{"compound": "Ta-O bond breaking by HF(aq) plus H3O⁺(aq) in Ta2O5 modeled as a TaO(OH)2-OTaO(OH)2 cluster", "system": "extra explicit H2O: 3, etchant: 1 mol/L, preassociated, pathway: metal binds incoming ligand first", "method": "r2SCAN-D4/SMD//B3LYP-D4", "remark": "this method missed its lab check; includes the metal's uptake of water; the metal may hold too few waters; forms with a further bridge, which can be much lower, were left out", "free energy of the pre-reaction complex with respect to the isolated reactants at 25 °C [kJ/mol]": -108.5}
{"compound": "Si(OH)F2–CH3 + NH2O⁻(aq) (Si–C cleavage, low-k SiCOH cluster model)", "system": "3 extra explicit H2O, [etchant] = 1 M, associative pathway", "method": "r2SCAN-D4/SMD//B3LYP-D4", "remark": "this method missed its lab check", "free energy of the pre-reaction complex with respect to the isolated reactants at 25 °C [kJ/mol]": -26.3, "Gibbs energy of the first transition state relative to the separated reactants (2 Si-O bonds form and H transfer, 25 °C) [kJ/mol]": 68.1, "ΔG(separated reactants → intermediate adduct) at 25 °C [kJ/mol]": 25.8, "Gibbs free energy of TS2 (Si–C bond cleavage with H transfer) relative to the separated reactants at 25 °C [kJ/mol]": 78.1, "Gibbs free energy of the product complex relative to the separated reactants at 25 °C [kJ/mol]": -124.2}
{"compound": "H3O⁺-mediated Si–N hydrolysis in the SiN_x cluster model SiF3-NHSi(NH2)3 in aqueous acid", "system": "3 extra explicit H2O, [etchant] = 1 M, associative pathway", "method": "PBE0-D3(BJ)/SMD//B3LYP-D4", "remark": "this method missed its lab check", "free energy of the pre-reaction complex with respect to the isolated reactants at 25 °C [kJ/mol]": -15.1, "activation free energy from the separated reactants to the first transition state (Si–O bond formation) at 25 °C [kJ/mol]": -4.3, "relative free energy ΔG of the adduct IM1 at 25 °C (separated reactants taken as zero) [kJ/mol]": -27.3, "Gibbs free energy of the second intermediate (adduct) relative to the separated reactants at 25 °C [kJ/mol]": -42.9, "ΔG(separated reactants → H-transfer TS3) at 25 °C [kJ/mol]": -17.5, "relative Gibbs energy of intermediate 3 (adduct, 25 °C, separated reactants = 0) [kJ/mol]": -37.5}
{"compound": "cleavage of the Si(OH)-Si backbond by NH2O⁻ in water at a corner of the H-capped Si10 cage model of Si(111)", "system": "3 extra explicit H2O, [etchant] = 1 M, associative pathway", "method": "ωB97M-V/C-PCM//B3LYP-D4", "remark": "this method missed its lab check", "free energy of the pre-reaction complex with respect to the isolated reactants at 25 °C [kJ/mol]": -32.0, "Gibbs free energy of the first transition state (Si-O bond formation and H transfer) relative to the separated reactants at 25 °C [kJ/mol]": 10.7, "relative free energy ΔG of the adduct IM1 at 25 °C (separated reactants taken as zero) [kJ/mol]": -15.9, "free energy of intermediate 2, with the bond cleaved and a new group on the centre, relative to the isolated reactants at 25 °C [kJ/mol]": -20.0, "ΔG(separated reactants → H-transfer TS3) at 25 °C [kJ/mol]": 3.4, "Gibbs free energy of the product complex relative to the separated reactants at 25 °C [kJ/mol]": -85.1}